## CH2N on the γ-TiAl(110) surface terminated by Al
rev-vdW-DF2 results
remark: this method missed its lab check
formation energy relative to CH4(g), NH3(g) and H2(g): 0.30 eV

## clean InAs(110) surface, reaction Sn (adatom) + In (top layer) → Sn (top layer) + In (adatom) (an adatom's exchange into the top layer), in-plane supercell area 1.57 nm²
rev-vdW-DF2//r2SCAN+rVV10 results
remark: not checked against measurements
Ea: 0.87 eV
reverse activation energy: 1.41 eV

## gas-phase reaction Ga(GeH3)Cl2 → GaCl2 + GeH3
a collision-limit estimate on PBE0-D3(BJ) results
remark: not checked against measurements
log10(k∞,max/s⁻¹) at 200 °C: -12.1
log10(k∞,max/s⁻¹) at 300 °C: -6.9
log10(k∞,max/s⁻¹) at 400 °C: -3.3

## CF2O adsorbate on Ru(0001)
rev-vdW-DF2 results
remark: some starts fell apart, so it may be short-lived
d(O_ads–Ru_surf), shortest: 2.17 Å
d(C_ads–Ru_surf), shortest: 2.11 Å
length of the O–C bond in the adsorbed state: 1.38 Å
d_max(C-F) within the adsorbate: 1.39 Å

## non-crystalline SiO2 with 4.1 surface OH groups per square nanometer, reaction O-H* + HfCl4 → O-HfCl3* + HCl at a full inhibitor layer of (3-aminopropyl)triethoxysilane (bound by APTES + H* → SiC7H18NO2* + C2H6O; 1.4 per nm²), less one molecule per cell,, lateral cell area 1.45 nm², under 10 Pa of gas
transition-state theory on HSE06-D3(BJ)//r2SCAN+rVV10 results
remark: not checked against measurements; one patch of a glass that a learned potential made; the slab has a lower form; with estimated vibrations
log10 of the net rate per site in s⁻¹ at 150 °C, ignoring competing reactions: 3.0
log10 of the net rate per site in s⁻¹ at 250 °C, ignoring competing reactions: 4.1
log10 of the net rate per site in s⁻¹ at 350 °C, ignoring competing reactions: 4.1

## F occupying an interstitial site at the coincidence boundary between Al3Sc(111) and N-terminated TiN(111), lowest-energy interstitial site, 1 solute per 0.87 nm², 1:4 surface-cell coincidence, twist 0°, TiN strain -3.4% and -3.4%
r²SCAN results
remark: not checked against measurements; an idealized interface, with no sites tried inside the TiN
solute segregation energy from a bulk interstitial position in Al3Sc (negative for binding): -1.17 eV

## SiHMe3 adsorbed on hydroxylated monoclinic HfO2(-111), with 2.3 terminal OH and 2.3 bridging OH per nm², intact molecule, surface coverage 0.76 nm^-2
r2SCAN+rVV10 results
Q_Bader(adsorbate), net: 0.05 e
vacuum-level change caused by the adsorbate: -0.45 eV

## bixbyite In2O3 (Ia-3), interstitial O, charge +1, spin 1/2, about C1 symmetry, nucleus: In with 6 O at 2.13 to 2.25 Å, 4.85 Å from the atom with the most spin
HSE06 results
remark: the isotropic part lacks core polarization
principal ¹¹⁵In hyperfine coupling constant of smallest magnitude: -3.19 MHz
intermediate-magnitude principal value of the ¹¹⁵In hyperfine tensor: -4.72 MHz
¹¹⁵In HFC tensor principal value of greatest magnitude: -4.85 MHz

## gas-phase dissociative electron attachment e⁻ + SiPh(OMe)2 → Si(OMe)2 + Ph⁻
PBE0-D3(BJ)//ωB97X-D3(BJ) results
remark: not checked against measurements
minimum energy thermochemically required for the reaction at 0 K: 1.32 eV

## 3-atom Cu cluster on the bare, p(2×2)-reconstructed Si(100) surface with buckled dimers, lowest total energy among the structures sampled, no cluster-surface reaction
PBEsol results
remark: the same calculation in r2SCAN+rVV10 missed its lab check
Eb = [n E_adatom/slab − E_cluster/slab − (n − 1) E_slab]/n: 0.22 eV
energy per atom relative to the bulk metal: 0.55 eV
cluster binding energy per atom with respect to atoms in vacuum (> 0 if bound): 3.53 eV

## the reaction Si3H8* → SiH3SiH2* + SiH3* on Si-terminated C54-TiSi2(111) precovered with 10.3 Cl per nm², 1.36 nm² cell
harmonic transition-state theory on optB88-vdW//rev-vdW-DF2 results
remark: the same calculation in rev-vdW-DF2 missed its lab check on clean surfaces' barriers; the layer has a lower arrangement that the search missed; the saddle has no imaginary mode on a rigid slab; the surface itself rearranges; counts from the reactant's rearranged layer; the top may be too high, as its layer is in a higher form than the reactant's; may include a further rebuilding of the surface
log10(sr) at 300 °C, with sr the reactive sticking coefficient without blocking by the layer: -22.8

## a shorted capacitor of polar (Pca21) Hf0.5Zr0.5O2 (111) between Ru(0001) electrodes, 6 cation planes thick, ordered alloy, hcp Ru strained to fit the film, abrupt single-domain model, polarization counted from cubic fluorite, with La in place of all the outermost cations and 1/2 O removed for each outermost cation at its top interface, polarized away from the top interface
r2SCAN+rVV10 results
remark: the same calculation in HSE06 missed its lab check
electron barrier height for polarization directed away from the interface: 2.45 eV
EC − EF at the interface that the polarisation points towards: 1.97 eV
Schottky barrier for holes ΦBp (P away from the contact): 2.11 eV
hole barrier height for polarization directed toward the interface: 2.59 eV

## cubic GaP (F-43m), In substituting for Ga at the (111) coherent twin boundary, rotation-type twin, total supercell charge 0
HSE06 on r2SCAN geometries (VASP) results
remark: not checked against measurements
segregation energy at the site closest to the fault plane (negative = bound): -0.026 eV

## H interstitial in amorphous In-Zn-O (In:Zn = 2:1), charge state q = -1, hydroxyl with r(O–Zn) = 2.03, 2.05, 2.18 Å and r(H···O) = 2.1 Å to the next O
r²SCAN results
remark: a learned potential made the glass; this method's wavenumbers just missed their lab check
O-H stretching frequency in the harmonic approximation: 3632 cm-1
d(O–H): 0.971 Å
net Bader charge of H: 0.57 e

## clean (110) surface of molybdenum, inhibitor layer of butanethiol (bound by BuSH → C4H9S* + ½ H2), 1.54 nm² supercell, coverage of 0.7 molecules/nm²
r2SCAN+rVV10 results
van der Waals footprint of the molecules as a fraction of the surface area: 0.20
diameter of the widest gap between adsorbed molecules: 8.9 Å
mean thickness of the molecular layer, from the surface to each molecule's top atom: 5.0 Å

## unsupported (011) nanosheet comprising 8 cationic layers of orthorhombic Pca21-Hf0.5Zr0.5O2, polar axis c, Hf and Zr in alternate planes, in-plane lattice relaxed, with areas as cut, with 1 × (OH⁻ added on the positive face and H⁺ added on the negative face) per 37 Å² cell
r2SCAN+rVV10 results
remark: not checked against measurements; sensitive to the arrangement of H; the k-mesh can miss a band edge
electron affinity of the P+ face measured from the bulk EC: 2.73 eV
depth of the bulk conduction band minimum below the vacuum level of the negative polar face: 1.73 eV

## gas-phase dissociative electron attachment e⁻ + Zr(CH2SiMe3)Cl3 → ZrCl3⁻ + CH2SiMe3
B2GP-PLYP-D3(BJ)//ωB97X-D3(BJ) results
remark: not checked against measurements; a ground state's spin is unsure; spin-contaminated
minimum energy thermochemically required for the reaction at 0 K: 1.96 eV

## wurtzite GaN (P6_3mc), Mg_i defect, defect charge of +2
r²SCAN results
4th to 6th shortest Mg–Ga interatomic distance: 2.59 Å
radial spring constant between magnesium and the 4th to 6th closest gallium atoms: 4.9 eV/Å²

## gas-phase reaction SeH(NEtMe) → SeH(NHMe) + C2H4
ωB97M(2)//PBE0-D3(BJ) results
remark: not checked against measurements
molar enthalpy of reaction, Δ_rH_m, at 298 K: 89.6 kJ mol⁻¹

## layered hexagonal (held flat) AlN with Lu on 4.17% of the cation sites, stress-free, one quasi-random Al46Lu2N48 cell
PBEsol results
remark: not checked against measurements
unit-cell dimension a: 3.327 Å
unit-cell dimension along the c axis: 4.178 Å

## yttrium-doped tetragonal Hf0.5Zr0.5O2 (space group P42/nmc) with Y on 6.25% of its cation sites and compensating vacancies on 1.56% of its O sites, zero stress, one Hf15Zr15Y2O63 special quasirandom structure (SQS)
r2SCAN+rVV10 results
remark: not checked against measurements
direction-averaged optical permittivity: 4.88

## gas-phase dissociative electron attachment e⁻ + MgCpBr → MgBr + Cp⁻
r2SCAN-D4//ωB97X-D3(BJ) results
remark: not checked against measurements
minimum energy thermochemically required for the reaction at 0 K: 1.74 eV

## aqueous cleavage of the Si-Si bond of Si(SiH3)(CH3)(OH)-SiH3 (a cluster model of silicon with carbon) by HF, microsolvated by 3 extra waters, 1 mol/L etchant, associative route
B3LYP-D4/C-PCM results
remark: this method missed its lab check
Gibbs free energy increase at 25 °C between the two points that define the ωB97M-V barrier: 102.0 kJ mol⁻¹

## non-crystalline Al2O3 carrying 7.2 OH per nm² of surface, N atom (in C12H31N4W; bonded to 2 C and W; accepting an H bond from O) of reacted W(NtBu)2(NMe2)2 (turned into C12H31N4W (with H from the slab, on O)), coverage 0.45 × 10¹⁴ cm⁻²
PBEsol ΔSCF on r2SCAN+rVV10 geometries results
remark: not checked against measurements; one small patch, and a learned potential made the glass; the surface is metastable, as it has a lower form; other products may be lower
core-level N 1s binding-energy shift (relative to N bonded to 2 C and W in gaseous W(NtBu)2(NMe2)2): 0.12 eV